DFT results

* tetragonal Ba2CuZnO4 (P4/mmm): BEEF-vdW density of states N(E) averaged over approximately E_F ± 0.4 eV 0.098 states/eV per atom
* monoclinic Ga6P4AsSb (Pm), neutral Sb_{P} center (site 1 of 4), 24-atom host supercell: hybrid DFT (HSE06) computed max. energy gap near E_F 1.075 eV, computed HOMO-LUMO gap 1.075 eV